First-principles data

Q: What does r2SCAN give for YAu2Si [Pnma]?
A: The resistivity times mean free path along worst axis is 34.6 ×10⁻¹⁶ Ω m².

Q: What does r2SCAN give for TlScB2O6 [R-3, rhombohedral]?
A: The electron density of states mass is 1.0 m_e, the effective density of conduction states at 300 K is 2.6e+19 per cm³, the distance to the next conduction band is 2.47 eV, the hole mass is 1.5 m_e, the hole density of states mass is 3.6 m_e and the effective density of valence states at 300 K is 1.7e+20 per cm³.

Task: estimate the r2SCAN result for NpCuPb2O8 [C2/m, monoclinic].
Answer: hole mass (along b) 2.6 m_e, hole mass (at 9° from [101]) 2.7 m_e and hole mass (at 14° from [10−1]) 6.9 m_e

Q: What does r²SCAN+rVV10 give for Rb2AgCaI5 [Cmc21]?
A: The energy above hull is 2 meV/atom, the cohesive energy is 3.05 eV/atom, the density is 4.42 g/cm³ and the formation energy with spin-orbit coupling is -1.440 eV/atom.

Q: What does r²SCAN+rVV10 give for PdCuTlCl6 [C2, monoclinic]?
A: The distance to the next valence band of its spin is 0.32 eV.

Q: What does r²SCAN+U give for PtMnO4 [Cmmm, orthorhombic]?
A: The sizes of spin moments (with spin-orbit coupling, Mn) is 2.77 μB and the net spin moment (with spin-orbit coupling) is 3.17 μB per formula unit.

Task: estimate the r²SCAN+rVV10 result for Ce2CaCs3S6 [C2/m, monoclinic].
Answer: nearest neighbours (Ce–S) 2.80 Å, nearest neighbours (Ca–S) 2.88 Å and nearest neighbours (Cs–S) 3.46 Å

Q: What does r2SCAN give for inverse spinel TiMg2O4 [Imma, orthorhombic]?
A: The elastic constant (C44) is 110 GPa, the elastic constant (C55) is 103 GPa and the elastic constant (C66) is 49.8 GPa.

Q: What does r2SCAN give for Y3Ru2Zn9 [Immm]?
A: The mean Bader charge (Y) is 1.66 e, the mean Bader charge (Ru) is -0.93 e and the mean Bader charge (Zn) is -0.35 e.

Task: estimate the r2SCAN result for SnAg15Mg4 [P4/mmm, tetragonal].
Answer: interband ε2 (0.5 eV) 84, interband ε2 (0.75 eV) 24, interband ε2 (1 eV) 12, interband ε2 (1.25 eV) 8.7, interband ε2 (1.5 eV) 6.4 and interband ε2 (2 eV) 3.3

Q: What does r2SCAN give for In2Au2Ag [Pmmn, orthorhombic]?
A: The density is 11.5 g/cm³.

Q: What does r²SCAN+rVV10 give for AuScTe2 [Amm2]?
A: The reflectance (450 nm) is 45 %, the reflectance (550 nm) is 45 %, the reflectance (633 nm) is 44 % and the reflectance (650 nm) is 44 %.

Task: estimate the r2SCAN result for ScVPd6 [P4/mmm].
Answer: shear modulus 75.3 GPa, Young's modulus 197 GPa, Poisson ratio 0.31, density 10.1 g/cm³, hydrostatic bulk modulus 171 GPa and universal anisotropy index 0.69

Task: estimate the r²SCAN+U result for CaFe2O7B2 [R32, rhombohedral].
Answer: nearest neighbours (B–O) 1.37 Å, nearest neighbours (Fe–O) 1.78 Å and nearest neighbours (Ca–O) 2.38 Å

Q: What does r²SCAN+U give for LiCoBO3 [P-1]?
A: The mean Bader charge (Li) is 0.89 e, the mean Bader charge (Co) is 1.39 e, the mean Bader charge (B) is 2.41 e and the mean Bader charge (O) is -1.57 e.

Q: What does r²SCAN+rVV10 give for Rb2SmYTe4 [P2/m]?
A: The energy of formation is -1.66 eV per atom.

Q: What does r2SCAN give for perovskite RhCaO3?
A: The field gradient Vzz (Ca) is -2.40 ×10²¹ V/m², the field gradient's asymmetry (Ca) is 0.01, the quadrupole coupling size (Ca) is 2.36 MHz, the highest NQR line (Ca) is 0.507 MHz, the field gradient Vzz (Rh) is 7.24 ×10²¹ V/m² and the field gradient's asymmetry (Rh) is 0.51.

Task: estimate the r²SCAN+rVV10 result for ZnY2Te [R-3m, rhombohedral].
Answer: states at the Fermi level 0.63 per eV per atom

Q: What does r2SCAN give for Fe5Ir3 [Cmmm]?
A: The net moment is 2.31 μB per atom.

Q: What does r²SCAN+rVV10 give for CuSrSbSe3 [P21/m, monoclinic]?
A: The bulk modulus is 49 GPa.

Task: estimate the r2SCAN result for LaCuGa11 [C2/m].
Answer: electrons per atom (filled shells, La 5d) 2.1, band centre from the Fermi level (filled shells, La 5d) -2.73 eV, electrons per atom (filled shells, La 4f) 0.2, band centre from the Fermi level (filled shells, La 4f) -1.19 eV, electrons per atom (filled shells, Cu 3d) 9.7 and band centre from the Fermi level (filled shells, Cu 3d) -3.80 eV

Q: What does r2SCAN give for Au3Ge2Sb2 [P-1, triclinic]?
A: The mean Bader basin volume (Au) is 22.9 Å³, the mean Bader basin volume (Ge) is 17.1 Å³ and the mean Bader basin volume (Sb) is 24.4 Å³.

Task: estimate the r²SCAN shifted to the HSE06 gap result for CaAl2SiO6 [P21/c].
Answer: refractive index at long wavelengths 1.69, electronic permittivity 2.85, refractive index at 589 nm 1.70, birefringence at long wavelengths 0.026, birefringence at 589 nm 0.026 and Abbe number 72
In experiments on CaAl2SiO6 (clinopyroxene, C2/c), the refractive index is 1.735 (at 589 nm, greatest principal value).

Task: estimate the r2SCAN result for TlRb5F6 [C2/m, monoclinic].
Answer: mean Bader charge (Rb) 0.88 e, mean Bader charge (Tl) 0.82 e and mean Bader charge (F) -0.87 e

Task: estimate the r2SCAN result for Pd2NiTe4 [C2/m, monoclinic].
Answer: elastic constant (C46) -4.4 GPa

Q: What does r2SCAN give for Sc5Sn2Bi [I4/mcm]?
A: The plasma frequency is 2.07 eV, the rms Fermi velocity is 2.21 ×10⁵ m/s, the resistivity times mean free path is 28.1 ×10⁻¹⁶ Ω m², the lowest plasma frequency is 1.70 eV, the highest plasma frequency is 2.23 eV and the resistivity times mean free path along best axis is 25.6 ×10⁻¹⁶ Ω m².

Q: What does r²SCAN+rVV10 give for La6SbS4 [Cmcm, orthorhombic]?
A: The nearest neighbours (La–S) is 2.86 Å and the nearest neighbours (La–Sb) is 3.21 Å.

Q: What does r²SCAN+U give for LaMn3Ga4O12 [Im-3]?
A: The net moment is 0.00 μB per atom.

Task: estimate the r²SCAN+rVV10 result for C22H42N4NiO6 [P-1, triclinic].
Answer: electrons per atom (filled shells, N 2p) 3.7, band centre from the valence band top (filled shells, N 2p) -6.03 eV, electrons per atom (filled shells, H 1s) 0.6, band centre from the valence band top (filled shells, H 1s) -6.26 eV, electrons per atom (filled shells, Ni 3d) 8.3 and band centre from the valence band top (filled shells, Ni 3d) -1.88 eV

Q: What does r²SCAN+rVV10 give for C18H22CoN4O16 [P-1]?
A: The electron mass (at 4° from [1−10]) is 5.4 m_e and the electron mass (at 15° from [110]) is 12 m_e.

Task: estimate the r²SCAN+rVV10 result for Bi4GeTe7 [P-3m1, trigonal].
Answer: distance to the next valence band 0.06 eV

Task: estimate the r²SCAN+SOC result for NaCs2BrF6 [I4/mmm, tetragonal].
Answer: valence spin splitting 0.00 meV, valence spin splitting coefficient α 0.00 eV Å, conduction spin splitting 0.00 meV and conduction spin splitting coefficient α 0.00 eV Å